Calculated properties

formula & space group & method & mean bond length at the I site for 13-fold coordination [Å] & mean bond length at the Br site for 13-fold coordination [Å] \\
\hline
Ba$_4$BrH$_4$I$_3$Se$_4$ & Cm & r2SCAN & 3.831 & 3.767 \\